First-principles data

| crystal | symmetry | case | method | remark | added thermal resistivity at 300 K [m K/kW] |
|---|---|---|---|---|---|
| β-Si3N4 | P6_3/m | hafnium on the silicon site (Hf_Si), neutral, 1e20 defects/cm³, averaged over directions | PBEsol (partly with r2SCAN force constants) + T-matrix and Boltzmann transport | the same calculation in r2SCAN missed its lab check; this method makes the pure crystal's conductivity far too high | 15 |